Computed values

Task: estimate the PBEsol ΔSCF on HSE06 geometries result for an O atom (bonded to 4 Hf at 2.11 to 2.36 Å; 2.3 Å from the defect's centre; 5.2 Å into the monoclinic HfO2 from the interface) at an O vacancy (charge +1; spin moment 1 μB; 5.9 Å into the monoclinic HfO2 from the interface) in a stack of monoclinic HfO2(001) on amorphous SiO2 (remark: atoms' shifts narrowly missed their lab check; one small model of the interface; the mean of any spin-split line).
Answer: ΔE_B(O 1s) relative to the average inside defect-free monoclinic HfO2 0.74 eV